Simulation summary

Crystal; Space group; Functional; Result
Y2Pt3Si; Pc; r2SCAN; "ρ_calc 11.34 g cm⁻³; E_hull (compound itself excluded from the hull) 87 meV per atom; atomization energy per atom 6.21 eV per atom; DOS at the Fermi level 0.49 per eV per atom"
Mn3MoN4; I-42m; r2SCAN; "ρ_calc 5.36 g cm⁻³; E_hull (compound itself excluded from the hull) 16 meV per atom; atomization energy per atom 4.91 eV per atom"
PtHfIrO6; P2_1/c; r2SCAN; "ρ_calc 11.12 g cm⁻³; atomization energy per atom 5.77 eV per atom; DOS at the Fermi level 0.216 per eV per atom"
NiCo2SnO6; P-1; r²SCAN+U+rVV10; "ρ_calc 6.18 g cm⁻³; E_hull (compound itself excluded from the hull) 122 meV per atom; DOS at the Fermi level 0.09 per eV per atom"
CaHfGe2; P2_1/m; r2SCAN; "ρ_calc 7.31 g cm⁻³; E_hull (compound itself excluded from the hull) 168 meV per atom; atomization energy per atom 4.61 eV per atom; DOS at the Fermi level 0.45 per eV per atom"
MoSi3; Pbcm; r2SCAN; "ρ_calc 5.08 g cm⁻³; E_hull (compound itself excluded from the hull) 139 meV per atom; atomization energy per atom 5.12 eV per atom; DOS at the Fermi level 0.23 per eV per atom"
In2Sn2O5; C2/m; r²SCAN+rVV10; "ρ_calc 5.97 g cm⁻³; E_hull (compound itself excluded from the hull) 356 meV per atom; atomization energy per atom 4.30 eV per atom"
Y2Co3Al; R-3m; r2SCAN; "ρ_calc 6.28 g cm⁻³; E_hull (compound itself excluded from the hull) 49 meV per atom; atomization energy per atom 4.55 eV per atom; DOS at the Fermi level 0.66 per eV per atom"
SrGaSn5; Cm; r2SCAN; "ρ_calc 5.69 g cm⁻³; E_hull (compound itself excluded from the hull) 52 meV per atom; atomization energy per atom 3.22 eV per atom; DOS at the Fermi level 0.05 per eV per atom"
Gd2Ni2O5; P2_1/c; r²SCAN+U; "ρ_calc 7.49 g cm⁻³; E_hull (compound itself excluded from the hull) 112 meV per atom"
FeInHf2O6; P-1; r²SCAN+U; "ρ_calc 7.06 g cm⁻³; E_hull (compound itself excluded from the hull) 119 meV per atom"
BaBi2O6; P-31m; r2SCAN; "ρ_calc 6.86 g cm⁻³; E_hull (compound itself excluded from the hull) -9 meV per atom; atomization energy per atom 4.10 eV per atom"
TiTa2Mn; F-43m; r2SCAN; "ρ_calc 11.67 g cm⁻³; E_hull (compound itself excluded from the hull) 131 meV per atom; atomization energy per atom 5.90 eV per atom; DOS at the Fermi level 0.89 per eV per atom"
Ca2Fe2TaN5; C2/m; r2SCAN; "ρ_calc 6.13 g cm⁻³; E_hull (compound itself excluded from the hull) 22 meV per atom; atomization energy per atom 5.47 eV per atom"
Mg4Te3S; Amm2; r²SCAN+rVV10; "ρ_calc 3.38 g cm⁻³; E_hull (compound itself excluded from the hull) 84 meV per atom; atomization energy per atom 3.33 eV per atom"
NiFeHfO5; P21/c; r²SCAN+U+rVV10; "ρ_calc 7.55 g cm⁻³; E_hull (compound itself excluded from the hull) 65 meV per atom"